| crystal | symmetry | method | magnetic moment [μ_B/atom] |
|---|---|---|---|
| MgTe2 | Pnnm | r²SCAN | 0.0 |
| Ac2BeO4 | P21/c, #14 | r²SCAN | 0.0 |
| TlGaO2 | I-42d | r²SCAN | 0.0 |
| Cu6Zn2Al | Cmmm | r²SCAN | 0.0 |
| Rh2Ge | Fm-3m, #225 | r²SCAN | 0.0 |
| Tl2NiMnO6 | R3 | r2SCAN+U | 0.5 |
| CuZn3Ga2 | P4/mmm | r²SCAN | 0.0 |
| ScTi4C4O | P42/m, #84 | r²SCAN | 0.0 |
| V8O8(CO2)F8 | P-1, #2 | r2SCAN+U | 0.6 |
| LiIn4Se5 | P-3m1 | r²SCAN | 0.0 |
| IrO3 | P6322, #182 | r²SCAN | 0.0 |
| Mg4VO5 | P63/mmc, #194 | r2SCAN+U | 0.0 |